Computed values

ωB97X-D3(BJ) predicts that the transition state for formation of W(SiHCl2)F5 and HF from WF6 and SiH2Cl2 by homogeneous vapor-phase silylation (singlet path) has a distance between the W and F atoms of the bond being broken of 2.07 angstrom, a Mayer bond order of the scissile tungsten–fluorine bond of 0.61, a distance between the H and Si atoms of the bond being broken of 1.90 angstrom, a Mayer bond order of the scissile hydrogen–silicon bond of 0.24, a d(W–Si) of the forming bond of 2.76 angstrom and a Mayer's bond order for the nascent tungsten-silicon bond of 0.56.
B2GP-PLYP-D3(BJ)//ωB97X-D3(BJ) predicts that dissociative electron attachment to gas-phase ReO2Cl yielding ReO2⁻ + Cl (remark: not checked against measurements) has a thermochemical onset at 0 K of 2.49 eV.